Simulation summary

oxygen-deficient Nd-doped rutile TiO2 (2 Ti-site Nd and 1 O vacancy in 16 f.u.), lowest in energy of the arrangements tried, relaxed to σ_ij = 0, P1 space group, indexed on the ideal rutile cell with a ≤ b / r2SCAN+rVV10 (remark: this method missed its lab check; the rutile cell is partly reconstructed; the rutile cell can't hold a distortion that may lower it; the cell is polar, so this may be a frozen ferroelectric's response; undoped rutile TiO2 comes out much too soft) / soft-mode frequency along the a axis 204 cm-1 / b-axis soft-mode frequency 54 cm-1 / soft-mode frequency (E ∥ c) 57 cm-1 / fractional soft-mode contribution to ε_ion along a 0.19 / fraction of the b-axis ionic permittivity due to the soft mode 0.13 / soft-mode fraction of the ionic dielectric constant along c 0.15
rutile TiO2 with 4 In for Ti and 4 Ta for Ti in 8 formula units, lowest arrangement found, stress-free, space group P-421m, the ideal rutile cell's axes a ≤ b / DFT (PBEsol) (remark: the same calculation in r2SCAN+rVV10 missed its lab check; undoped rutile TiO2 comes out much too soft) / soft-mode frequency along the a axis 189 cm-1 / b-axis soft-mode frequency 189 cm-1 / soft-mode frequency (E ∥ c) 236 cm-1 / fractional soft-mode contribution to ε_ion along a 0.75 / fraction of the b-axis ionic permittivity due to the soft mode 0.75 / soft-mode fraction of the ionic dielectric constant along c 0.13
rock-salt polymorph of MgO, (001) epi film fully strained to VN, SG I4/mmm, pc axes a ≤ b / r2SCAN+rVV10 (remark: this method missed its lab check; r2SCAN+rVV10 missed a lab check of how strain shifts anatase's soft mode) / soft-mode frequency along the a axis 485 cm-1 / b-axis soft-mode frequency 485 cm-1 / soft-mode frequency (E ∥ c) 356 cm-1 / fractional soft-mode contribution to ε_ion along a 1 / fraction of the b-axis ionic permittivity due to the soft mode 1 / soft-mode fraction of the ionic dielectric constant along c 1
TiO2 (anatase), C2/c phase under -2% (112) epitaxial strain, crystallographic axes of ideal anatase chosen so that a ≤ b / DFT (LDA) (remark: the same calculation in r2SCAN+rVV10 missed its lab check; r2SCAN+rVV10 missed a lab check of how strain shifts anatase's soft mode) / soft-mode frequency along the a axis 238 cm-1 / b-axis soft-mode frequency 238 cm-1 / soft-mode frequency (E ∥ c) 358 cm-1 / fractional soft-mode contribution to ε_ion along a 0.42 / fraction of the b-axis ionic permittivity due to the soft mode 0.42 / soft-mode fraction of the ionic dielectric constant along c 0.97
anatase TiO2 with 1 Pb for Ti and 2 F for O in 8 formula units, lowest arrangement found, stress-free, space group P-42m, the ideal anatase cell's axes a ≤ b / DFT (LDA) (remark: the same calculation in r2SCAN+rVV10 missed its lab check) / soft-mode frequency along the a axis 190 cm-1 / b-axis soft-mode frequency 190 cm-1 / soft-mode frequency (E ∥ c) 107 cm-1 / fractional soft-mode contribution to ε_ion along a 0.12 / fraction of the b-axis ionic permittivity due to the soft mode 0.12 / soft-mode fraction of the ionic dielectric constant along c 0.11